Calculated properties

Nb2FeCo3 [P63/mmc]
functional: DFT-r2SCAN
ρ: 8.82 g/cm^3
ΔE vs. competing phases: 86 meV/atom
cohesive energy per atom: 5.36 eV per atom
total density of states (TDOS) at E_F: 1.11 per eV per atom

TaNb4Sb4 [I4/m]
functional: DFT-r2SCAN
ρ: 8.98 g/cm^3
ΔE vs. competing phases: -19 meV/atom
cohesive energy per atom: 5.23 eV per atom
total density of states (TDOS) at E_F: 0.43 per eV per atom

CaCuGe3 [Cmmm], (131) surface
functional: RPBE
E_ads(N) from RPBE: 0.69 eV

ZrCo2B2 [I4/mmm]
functional: DFT-r2SCAN
ρ: 7.50 g/cm^3
ΔE vs. competing phases: 25 meV/atom
cohesive energy per atom: 6.12 eV per atom
total density of states (TDOS) at E_F: 0.34 per eV per atom

Ti2VC2 [R-3m], (0001) surface
functional: DFT-r2SCAN
γ_surf: 1.95 J/m^2

Cd3BeTe4 [I-42m], (110)-oriented surface, against: water
functional: HSE06, as a correction to r2SCAN+rVV10
HSE06 ionization potential: 5.68 eV
electron affinity (EA) from the HSE06 hybrid functional: 3.47 eV

ZnInAlO4 [Imma]
functional: DFT-HSE06
calculated VBM–CBM gap: 3.87 eV

spinel CdAl2O4 [Fd-3m]
functional: DFT-HSE06
calculated VBM–CBM gap: 4.49 eV

GeAs4Te7 [P-3m1], (0001)-oriented surface
functional: r2SCAN+rVV10
γ_surf: 0.18 J/m^2

La2NiP [Cmcm]
functional: r2SCAN+rVV10
Wulff shape elongation: 1.02
flatness of the crystal's equilibrium form: 1.162
largest {hkl} Wulff area fraction: 59 %
average surface energy γ_avg of the Wulff particle: 0.89 J/m^2
energy of formation of a 5 nm nanocrystal: -0.788 eV per atom

ThHf2N4 [Cmcm]
functional: DFT-HSE06
calculated E_g (direct): 0.91 eV
calculated fundamental gap including spin–orbit effects: 0.42 eV

InAl2P3 [Cc]
functional: a fit to the RPA's screening (on r2SCAN's bands)
inverse screening length: 1.21 Å⁻¹

Ag2HgSiTe4 [I-42m], gap: HSE06, wavelength: 589, thickness: 500
functional: r2SCAN with independent particles and HSE06's gap, at long wavelengths
index of refraction n(λ → ∞) at the independent-particle level: 3.20
static birefringence Δn (IPA): 0.038

MnFeB3 [Cmcm], (170)-oriented surface
functional: DFT-r2SCAN
WF: 4.81 eV

Ca3Mn2Ir2O12 [P1]
functional: DFT-r2SCAN
cell volume per atom: 11.1 Å3/atom

Fe2Pt [I41/amd], interstitial B (B_i)
functional: DFT-r2SCAN
B binding energy (one added atom): -0.62 eV
ΔV_rel(B_i): 3.6 Å3
change in total magnetization of the cell upon insertion of one B atom: -2.09 Bohr magnetons